When ferroelectric orthorhombic zirconium(IV) oxide is calculated with DFT (PBEsol), the energy relative to the fluorite structure is -30.32 meV/atom.